DFT results

Compound	Symmetry	System	Method	Remark	Result
amorphous GaZnO_x (Ga/Zn = 1/2)	-	O atom (neighbours Ga at 1.78 Å (which has 3 O), Zn at 1.94 Å (4 O), Zn at 2.05 Å (4 O); 2.56 Å from the defect) at an O vacancy (charge +2; the missing O was bonded to 1 Ga and 2 Zn; nearest metals Zn at 2.1 Å, Zn at 2.1 Å, Ga at 2.5 Å, Zn at 2.9 Å and Zn at 3.3 Å)	HSE06 ΔSCF on r²SCAN geometries	not checked against measurements; a learned potential made the glass; includes a lasting rearrangement of the glass; without the cell's charged background, about 0.2 eV higher per unit of positive charge	core-level O 1s binding-energy shift (relative to its element's mean in the defect-free film) 0.72 eV
a-SiO₂ functionalized with OH at 4.1 groups/nm²	-	O atom (bonded to H, and to Si of the surface; donating an H bond to O) of intact adsorbed OH, surface coverage 0.69 nm⁻²	HSE06 ΔSCF on r²SCAN+rVV10 geometries	not checked against measurements; one small patch, and a learned potential made the glass; the surface is metastable, as it has a lower form; a bond of the surface opens	core-level O 1s binding-energy shift (relative to O bonded to 2 H in gaseous H2O) -2.09 eV
clean Cu(111)	-	O atom (bonded to C, and to Cu of the surface; accepting an H bond from O) of intact adsorbed 2,2,6,6-tetramethyl-3,5-heptanedione (enol), surface coverage 0.67 nm⁻²	RPBE ΔSCF on r²SCAN+rVV10 geometries	not checked against measurements	core-level O 1s binding-energy shift (relative to O bonded to C in gaseous Hthd, after adding the adsorbate-free surface's work function) -0.99 eV
HfO₂ (monoclinic, (001) orientation) on SiO₂ (amorphous)	-	O atom (bonded to 1 Si at 1.58 Å and 1 Hf at 2.03 Å with an angle of 114°; 3.2 Å from the defect's centre; 0.3 Å into the amorphous SiO2 from the interface) at an O vacancy with 2 Al in place of 2 Hf beside it (charge 0; 1.3 Å into the monoclinic HfO2 from the interface) in a stack	HSE06 ΔSCF	atoms' shifts narrowly missed their lab check; one small model of the interface; includes this model's interface dipole	core-level O 1s binding-energy shift (relative to the mean line inside the monoclinic HfO2 without the defect) -0.05 eV
amorphous In-Zn oxide (In:Zn = 2:1)	-	random atom, defect-free	r²SCAN ΔSCF	not checked against measurements; a learned potential made the glass	core-level O 1s binding-energy shift (relative to its element's mean in the defect-free film, mean over the 10 sites where it's bonded to 3 In) -0.14 eV; core-level O 1s binding-energy shift (relative to its element's mean in the defect-free film, mean over the 26 sites where it's bonded to 3 In and 1 Zn) 0.01 eV; core-level O 1s binding-energy shift (relative to its element's mean in the defect-free film, mean over the 9 sites where it's bonded to 4 In) 0.16 eV; core-level O 1s binding-energy shift (relative to its element's mean in the defect-free film, mean over the 4 sites where it's bonded to 1 In and 3 Zn) 0.09 eV; core-level Zn 2p binding-energy shift (relative to its element's mean in the defect-free film, mean over 16 sites) -0.05 eV; core-level Zn 2p binding-energy shift (relative to its element's mean in the defect-free film, lowest of 16 sites) -0.55 eV
amorphous In-Zn oxide (In:Zn = 1:2)	-	O atom (neighbours Zn at 1.92 Å (which has 4 O), Zn at 1.92 Å (4 O), Zn at 2.01 Å (4 O), Zn at 2.20 Å (4 O)), defect-free, quenched sample 3	LAK ΔSCF on r²SCAN geometries	not checked against measurements; a learned potential made the glass	core-level O 1s binding-energy shift (relative to its element's mean in the defect-free film) 0.27 eV
monoclinic HfO2	P21/c	S on O's site next to a vacancy of O, charge -2, on the O site with 3 Hf at 2.04 to 2.14 Å, atom: O with 4 Hf at 2.02 to 2.37 Å and 1 S at 2.54 Å, 2.5 Å from the defect	PBEsol ΔSCF on r²SCAN geometries	such values missed their lab check	core-level O 1s binding-energy shift (relative to the same site in the perfect crystal) -0.71 eV; core-level O 1s binding-energy shift (relative to the mean over O's sites in the perfect crystal) -0.47 eV
(0001)-oriented wurtzite-phase ZnO, surface-hydroxylated to 5.6 bridging OH groups/nm²	-	O atom (bonded to 2 H, and to Zn of the surface; donating 2 H bonds to O) of intact adsorbed H2O, surface coverage 0.92 nm⁻²	PBEsol ΔSCF on r²SCAN+rVV10 geometries	not checked against measurements; the slab has an unscreened polarization field; a bond of the surface opens	core-level O 1s binding-energy shift (relative to O bonded to 2 H in gaseous H2O) -4.52 eV